Zr3S3SeTe2 in P31m by LDA => E_form -1.36 eV per atom